ScInAl2O6 (Cm, monoclinic)
functional: PBE
remark: doubtful: it includes the strain energy of another functional's geometry
energy of mixing from InAlO3 and ScAlO3 in the Cm structure: 12.70 meV/atom